Computed values

Ba$_{3}$O$_{6}$Y$_{2}$ (R-3c) | r2SCAN, at 300 K with vibrations | V(300 K) from r2SCAN with phonon contributions 18.14 Å³ per atom
WTc2Si (Fm-3m) | r2SCAN, at 300 K with vibrations | V(300 K) from r2SCAN with phonon contributions 14.08 Å³ per atom
CdO$_{14}$Pb$_{3}$Ru$_{4}$ (R-3m) | r2SCAN, at 300 K with vibrations | V(300 K) from r2SCAN with phonon contributions 12.47 Å³ per atom
DyO$_{4}$Pa (I4$_{1}$/amd) | r2SCAN, at 300 K with vibrations | V(300 K) from r2SCAN with phonon contributions 12.97 Å³ per atom
Al$_{3}$Be$_{2}$Cu$_{5}$Y$_{2}$ (C2/m) | r2SCAN, at 300 K with vibrations | V(300 K) from r2SCAN with phonon contributions 15.02 Å³ per atom